Calculated properties

ThOHCl (R-3m), 2D slab, layer count 2 / rVV10 / ionization energy 7.87 eV
ScIn3Al4N8 (scandium indium aluminum nitride) (P3m1), Cd dopant on an Al site (CdAl) (site 2 of 4), dopant: Cd, 8.33% / r2SCAN meta-GGA / cell length a 3.336 Å / unit-cell edge length c 21.65 Å / ⟨d_NN⟩ (dopant site, 4-fold coordination) 2.282 Å / change in average atomic volume 1.778 %
MgCoO3 (magnesium cobalt oxide) (R-3), F dopant on an O site (FO), 1 out of 24 / r2SCAN+rVV10 / total spin moment per cell 7 Bohr magnetons / maximum spin magnetic moment on a single atom 0.799 Bohr magnetons
MoPt5 intermetallic (P-62m) / r2SCAN meta-GGA / cell length a 4.809 Å / unit-cell edge length c 4.570 Å
Zn2MgCdS3Se (Pm) / HSE06 hybrid DFT / average electron effective mass 0.19 m₀
ZrNb2Co4Ge4 (Immm) / HSE06 hybrid DFT / calculated band gap 0.00 eV
Ta2O5 (Cmmm), Mo substituting for Ta, 25% Mo / DD-RSH-CAM (remark: doubtful) / calculated largest energy gap near the Fermi level 2.321 eV [observed: undoped Ta2O5 (phase not stated): band gap = 3.85 eV (crystalline)]
CaMnF5 (calcium manganese fluoride) (C2/c), Zn dopant on a Mn site (ZnMn), 1 out of 4 / vdW-DF2 (remark: not the ground state) / total spin moment per cell 11 Bohr magnetons / maximum spin magnetic moment on a single atom 3.315 Bohr magnetons